{"formula": "GaAl2N3", "sg": "Imm2", "case": "-2% biaxial strain in the (001) plane", "xc": "GGA-PBEsol", "volume [Å³/atom]": 11}
{"formula": "Li1 Nb1 Rh1 Tl1", "sg": "No. 216", "xc": "GGA-PBEsol", "volume [Å³/atom]": 16}
{"formula": "As3 Ga2 In4 P3", "sg": "No. 156", "case": "under an applied pressure of 3 GPa", "xc": "PET-OMat-S (machine-learned potential)", "volume [Å³/atom]": 25}
{"formula": "Al3 Pd2 Sn1", "sg": "No. 224", "xc": "GGA-PBEsol", "volume [Å³/atom]": 18}
{"formula": "Gd3 O1 Sc1", "sg": "No. 221", "xc": "MACE-MPA-0 (machine-learned potential)", "remark": "not the ground state", "volume [Å³/atom]": 24}
{"formula": "Al3 As3 Ga1 P1", "sg": "No. 38", "case": "(001) in-plane biaxial strain of -1.5%", "xc": "GFN1-xTB (tight binding)", "volume [Å³/atom]": 22}
{"formula": "Ni6 Sb1 Sn1", "sg": "No. 187", "xc": "vdW-DF2", "volume [Å³/atom]": 14}
{"formula": "Bi2 Sb2 Se1 Te5", "sg": "No. 12", "xc": "DFT-LDA", "volume [Å³/atom]": 31}